DFT results

According to non-spin-polarized r²SCAN+rVV10//rev-vdW-DF2, the reaction Ir(CH2CHCH2)* → Ir* + CH2CHCH2* on IrAl(110) (remark: the same calculation in rev-vdW-DF2 missed its lab check; these minima needn't be the lowest) has an activation barrier of the forward step, referenced to the local minimum just before the saddle point of 0.633 eV and a reverse activation energy relative to the adjacent product-side local minimum of 0.261 eV. According to non-spin-polarized r²SCAN+rVV10//rev-vdW-DF2 in VASP, the reaction Ru(OH)* → Ru* + OH* on Ru(0001) (remark: the same calculation in rev-vdW-DF2 missed its lab check; these minima needn't be the lowest) has an activation barrier of the forward step, referenced to the local minimum just before the saddle point of 0.183 eV and a reverse activation energy relative to the adjacent product-side local minimum of 0.371 eV. At the non-spin-polarized r²SCAN+rVV10//rev-vdW-DF2 in VASP level, the reaction CHCHCCH* → C2H2* + CHC* on Mo(110) (remark: the same calculation in rev-vdW-DF2 missed its lab check; these minima needn't be the lowest) shows an activation barrier of the forward step, referenced to the local minimum just before the saddle point of 0.308 eV and a reverse activation energy relative to the adjacent product-side local minimum of 0.282 eV.